Simulation summary

We ran PBE0-D3(BJ) on the gas-phase reaction TiMe4 → TiMe3 + Me and found that its initial-state Ti-C bond length for the ligand that is lost is 2.063 angstrom, its cumulative Wiberg-Mayer bond order of the leaving ligand to the remaining fragment is 0.90, its relaxed bond stiffness (inverse compliance) of the bond being cleaved is 195 N/m, its Bader fragment charge of the leaving ligand before dissociation is -0.49 e and its vertical electronic dissociation energy (unrelaxed fragments) is 311 kJ/mol. When the gas-phase reaction Ti(iBu)4 → Ti(iBu)3 + iBu is calculated with PBE0-D3(BJ), the initial-state Ti-C bond length for the ligand that is lost is 2.075 angstrom, the cumulative Wiberg-Mayer bond order of the leaving ligand to the remaining fragment is 0.86, the relaxed bond stiffness (inverse compliance) of the bond being cleaved is 181 N/m, the Bader fragment charge of the leaving ligand before dissociation is -0.48 e and the vertical electronic dissociation energy (unrelaxed fragments) is 300 kJ/mol. When the gas-phase reaction Ti(CF3)(NMe2)3 → Ti(NMe2)3 + CF3 is calculated with PBE0-D3(BJ), the initial-state Ti-C bond length for the ligand that is lost is 2.190 angstrom, the cumulative Wiberg-Mayer bond order of the leaving ligand to the remaining fragment is 0.63, the relaxed bond stiffness (inverse compliance) of the bond being cleaved is 160 N/m, the Bader fragment charge of the leaving ligand before dissociation is -0.67 e and the vertical electronic dissociation energy (unrelaxed fragments) is 350 kJ/mol. We ran PBE0-D3(BJ) on the gas-phase reaction Ti(vinyl)(NMe2)3 → Ti(NMe2)3 + vinyl and found that its initial-state Ti-C bond length for the ligand that is lost is 2.104 angstrom, its cumulative Wiberg-Mayer bond order of the leaving ligand to the remaining fragment is 0.74, its relaxed bond stiffness (inverse compliance) of the bond being cleaved is 183 N/m, its Bader fragment charge of the leaving ligand before dissociation is -0.58 e and its vertical electronic dissociation energy (unrelaxed fragments) is 359 kJ/mol. When the gas-phase reaction Ti(nPr)(NMe2)3 → Ti(NMe2)3 + nPr is calculated with PBE0-D3(BJ), the initial-state Ti-C bond length for the ligand that is lost is 2.118 angstrom, the cumulative Wiberg-Mayer bond order of the leaving ligand to the remaining fragment is 0.76, the relaxed bond stiffness (inverse compliance) of the bond being cleaved is 168 N/m, the Bader fragment charge of the leaving ligand before dissociation is -0.53 e and the vertical electronic dissociation energy (unrelaxed fragments) is 313 kJ/mol. We ran PBE0-D3(BJ) on the gas-phase reaction Ti(NMe2)4(CO) → Ti(NMe2)4 + CO (remark: a ligand is only loosely held) and found that its initial-state Ti-C bond length for the ligand that is lost is 3.462 angstrom, its cumulative Wiberg-Mayer bond order of the leaving ligand to the remaining fragment is 0.03, its Bader fragment charge of the leaving ligand before dissociation is -0.03 e and its vertical electronic dissociation energy (unrelaxed fragments) is 19 kJ/mol.